First-principles data

Task: estimate the DD-PBE0 result for the Cl_O defect in melt-quenched amorphous InGaZnO4 (quench rate: 3 K/ps) (oxygen site, original nearest neighbors: Zn 1.99 Å, In 2.03 Å, In 2.05 Å) (remark: a learned potential made the glass; not checked against measurements; one site in one model; includes a lasting rearrangement of the glass).
Answer: E_CBM - E(-1/+1) -0.32 eV